First-principles data

compound & symmetry & system & method & remark & result \\
\hline
NbCoNi & Cmcm & - & GGA-PBEsol & without LO-TO splitting & highest Γ-point phonon frequency 323 1/cm \\
monoclinic Sr2HfIrO6 & #12 & - & GGA-PBEsol & - & ΔEf -2.6 eV per atom \\
monoclinic ZrSnSSe3 & #8 & - & r²SCAN+rVV10 & - & volume per atom 26 A^3/atom \\
trigonal In3Al3P5Sb & #156 & -1.5% (10-10) biaxial strain & TM & - & calculated band gap 0.0 eV \\
SiSSe & P21/c & +1% uniaxial strain along [001] & LDA & - & hole effective mass (harmonic mean over directions) 1.321 mₑ; energy relative to the unstrained structure 0.263 meV atom⁻¹; uniaxial normal stress (compression negative) 0.545 GPa \\
trigonal Hf6AlGaN & #156 & - & HISS & - & volume per atom 18 A^3/atom \\
orthorhombic Co3Ge & #63 & ferromagnetically ordered & SOGGA11 & - & magnetization M 0.8 Bohr magnetons per atom \\
tetragonal YCuZnIn2 & #107 & fixed YCuZnAl2 cell & LDA & - & calculated band gap 0.0 eV \\
monoclinic PtPdSi2 & #11 & +2.4% (010) biaxial strain & r²SCAN & - & near-Fermi-level density of states (DOS, window half-width ≈ 0.2 eV) 0.256 states/eV per atom; ⟨σ∥⟩ (tension positive) 4.781 GPa \\
HgCd6Te7 & I-4m2 & - & optB88-vdW & doubtful: it includes the strain energy of another functional's geometry & ΔEf -0.4 eV per atom \\
CrSO4 & C2/c & - & r²SCAN & - & volume per atom 14 A^3/atom \\
Co6AgAl2 & Fmmm & - & PET-OMat-S (machine-learned potential) & - & ΔEf -0.1 eV per atom \\
tetragonal Nb8Mn & #139 & - & LDA & - & near-Fermi-level density of states (DOS, window half-width ≈ 0.2 eV) 1.193 states/eV per atom \\
rhombohedral BeCd4S5 & #160 & - & HSE06 & - & calculated band gap 2.4 eV \\
tetragonal ordered Mo0.5W0.5Se3 & #99 & - & GGA-PBEsol & - & volume per atom 33 A^3/atom \\
tetragonal Ca3GeSe4 & #123 & - & GGA-PBEsol & - & elastic Debye temperature θD 323.3 K \\
trigonal Ta2Nb2CN & #156 & - & GGA-PBEsol & - & ΔEf -0.8 eV per atom \\
tetragonal LaCu2BiO2Se2 & #99 & - & r²SCAN+SOC & - & electron effective mass 0.24 mₑ \\
monoclinic Y6ScInN8 & #10 & - & PET-OMAD-S (machine-learned potential) & - & ΔEf -1.6 eV per atom \\
orthorhombic RhInCu2 & #25 & - & WC & - & near-Fermi-level density of states (DOS, window half-width ≈ 0.2 eV) 0.454 states/eV per atom \\
Cs2PtF5 & P4/mmm & on the lattice of Fr2PtF5 & r²SCAN & doubtful: the k-mesh, or the interpolation on it, may be too coarse & reflectance at 589 nm 2.838 %; refractive index at 589 nm 0.718; extinction coefficient at 589 nm 0.066 \\
rhombohedral TiMo2Ni & #166 & - & r²SCAN+rVV10 & - & near-Fermi-level density of states (DOS, window half-width ≈ 0.2 eV) 1.232 states/eV per atom; average Fermi velocity 2.694 10⁵ m/s \\
orthorhombic BaTiAs2 & #63 & - & SCAN+rVV10 & - & calculated band gap 0.0 eV \\
monoclinic C13H11Br2N2Sb & #8 & - & GW (G0W0@r²SCAN) & - & calculated band gap 4.2 eV \\